Formula  Space group  Theory  Remark  GeO2–SiO2 mixing energy (Pbcn endmembers as reference) [meV atom⁻¹]
SiGe3O8  P2  LDA  doubtful: it includes the strain energy of another functional's geometry  13.03